{"formula": "Nb2Ni intermetallic", "sg": "I4/mcm, tetragonal", "case": "+2.4% biaxial strain parallel to (100), zero out-of-plane strain", "xc": "MACE-MPA-0 (machine-learned potential)", "energy relative to the unstrained cell [meV/atom]": 22.73, "mean in-plane stress, positive in tension [GPa]": 9.055}
{"formula": "2H-S2W", "case": "biaxially strained by -1% in the (0001) plane", "xc": "PET-OMAD-S+D3(BJ) (machine-learned potential)", "energy relative to the unstrained cell [meV/atom]": 3.403, "mean in-plane stress, positive in tension [GPa]": -3.385}